Y(NH$_3$)(BH$_4$)$_3$ (yttrium borohydride monoammoniate) in Cmc2$_1$, No. 36
functional: r2SCAN+rVV10
first-neighbor distance r(N–H): 1.02 Å
first-neighbor distance r(H–B): 1.20 Å
first-neighbor distance r(H–Y): 2.30 Å

Na$_4$HgPt$_3$O$_8$ in C2/m, No. 12
functional: r2SCAN meta-GGA
first-neighbor distance r(Pt–O): 2.02 Å
first-neighbor distance r(Na–O): 2.21 Å
first-neighbor distance r(Hg–O): 2.27 Å

CeIrSi in P2$_1$3, No. 198
functional: r2SCAN meta-GGA
first-neighbor distance r(Ir–Si): 2.33 Å
first-neighbor distance r(Ce–Ir): 3.07 Å

ScTi2TaN4 in P2/m
functional: r2SCAN meta-GGA
first-neighbor distance r(Ti–N): 2.13 Å
first-neighbor distance r(Ta–N): 2.17 Å
first-neighbor distance r(Sc–N): 2.19 Å

Rb3Ag2FeF9 in P-3m1
functional: r2SCAN+U
first-neighbor distance r(Fe–F): 1.94 Å
first-neighbor distance r(Ag–F): 2.22 Å
first-neighbor distance r(Rb–F): 2.95 Å

CdPuO$_4$(OH)$_2$ in P1, No. 1
functional: r2SCAN meta-GGA
first-neighbor distance r(O–H): 0.97 Å
first-neighbor distance r(Pu–O): 1.82 Å
first-neighbor distance r(Cd–O): 2.13 Å

Ta$_4$ZnAlC$_2$ in P$\bar{6}$m2, No. 187
functional: r2SCAN meta-GGA
first-neighbor distance r(Ta–C): 2.16 Å
first-neighbor distance r(Ta–Zn): 2.83 Å
first-neighbor distance r(Ta–Al): 2.86 Å

Pt$_5$Ag$_6$ in C2/m, No. 12
functional: r2SCAN meta-GGA
nearest-neighbour spacing d(Pt–Pt): 2.73 Å
nearest-neighbour spacing d(Ag–Ag): 2.75 Å

YWO4Br in C2/m
functional: r2SCAN meta-GGA
first-neighbor distance r(W–O): 1.76 Å
first-neighbor distance r(Y–O): 2.28 Å
first-neighbor distance r(Y–Br): 2.88 Å

KAcCu$_2$Sb$_2$ in P$\bar{3}$m1, No. 164
functional: r2SCAN+rVV10
first-neighbor distance r(Cu–Sb): 2.61 Å
first-neighbor distance r(Ac–Cu): 3.36 Å
first-neighbor distance r(K–Sb): 3.61 Å

PbGa2Se2S2 in Cccm
functional: r2SCAN+rVV10
first-neighbor distance r(Ga–S): 2.27 Å
first-neighbor distance r(Ga–Se): 2.42 Å
first-neighbor distance r(Pb–S): 3.15 Å

CuTi$_4$S$_8$ in F$\bar{4}$3m, No. 216
functional: r2SCAN meta-GGA
first-neighbor distance r(Cu–S): 2.24 Å
first-neighbor distance r(Ti–S): 2.41 Å

Cu2O in P21/m
functional: r2SCAN meta-GGA
first-neighbor distance r(Cu–O): 1.86 Å

CsPmGeBr$_6$ in P312, No. 149
functional: r2SCAN+rVV10
first-neighbor distance r(Ge–Br): 2.80 Å
first-neighbor distance r(Pm–Br): 2.87 Å
first-neighbor distance r(Cs–Br): 3.55 Å

double perovskite La$_2$CuIrO$_6$ in P2$_1$/c, No. 14
functional: r2SCAN meta-GGA
first-neighbor distance r(Cu–O): 1.98 Å
first-neighbor distance r(Ir–O): 2.01 Å
first-neighbor distance r(La–O): 2.41 Å

CaCuGa$_4$ in Cmcm, No. 63
functional: r2SCAN meta-GGA
first-neighbor distance r(Cu–Ga): 2.42 Å
nearest-neighbour spacing d(Ga–Ga): 2.64 Å
first-neighbor distance r(Ca–Ga): 2.91 Å

C$_{12}$H$_{32}$CuF$_2$N$_4$O$_4$ in P$\bar{1}$, No. 2
functional: r2SCAN+rVV10
first-neighbor distance r(H–O): 0.98 Å
first-neighbor distance r(N–H): 1.03 Å
first-neighbor distance r(H–C): 1.09 Å
first-neighbor distance r(H–F): 1.51 Å
first-neighbor distance r(N–Cu): 2.01 Å

CeNiSiH$_2$ in P6$_3$/mmc, No. 194
functional: r2SCAN meta-GGA
first-neighbor distance r(Ni–H): 1.59 Å
first-neighbor distance r(Ni–Si): 2.36 Å
first-neighbor distance r(Ce–H): 2.39 Å

Li$_7$Ni$_5$O$_{12}$ in C2, No. 5
functional: r2SCAN+U
first-neighbor distance r(Ni–O): 1.87 Å
first-neighbor distance r(Li–O): 1.99 Å

K2SrCeO4 in P2/m
functional: r2SCAN meta-GGA
first-neighbor distance r(Ce–O): 2.19 Å
first-neighbor distance r(Sr–O): 2.51 Å
first-neighbor distance r(K–O): 2.73 Å

C$_{13}$H$_{13}$IO$_4$S in P$\bar{1}$, No. 2
functional: r2SCAN+rVV10
first-neighbor distance r(C–H): 1.08 Å
first-neighbor distance r(C–O): 1.21 Å
nearest-neighbour spacing d(C–C): 1.36 Å
first-neighbor distance r(O–S): 1.51 Å
first-neighbor distance r(C–I): 2.10 Å

Y4Co4Ga in C2/m
functional: r2SCAN meta-GGA
nearest-neighbour spacing d(Co–Co): 2.25 Å
first-neighbor distance r(Co–Ga): 2.46 Å
first-neighbor distance r(Y–Co): 2.87 Å

CaLaAgFeO6 in P1
functional: r2SCAN+U
first-neighbor distance r(Fe–O): 1.82 Å
first-neighbor distance r(Ag–O): 2.01 Å
first-neighbor distance r(Ca–O): 2.31 Å
first-neighbor distance r(La–O): 2.39 Å

BaFe(CO$_3$)$_2$ in P$\bar{1}$, No. 2
functional: r2SCAN+U
first-neighbor distance r(C–O): 1.28 Å
first-neighbor distance r(Fe–O): 2.07 Å
first-neighbor distance r(Ba–O): 2.78 Å